First-principles data

Compound & Case & Method & Mean Ru-H bond length at the interface with the substrate, added-atom bonds only [angstrom] \\
\hline
one hydrogen atom per cell adsorbed on CsCl-type RuSi(110) & surface cell area 96 Å² & r²SCAN & 1.62 \\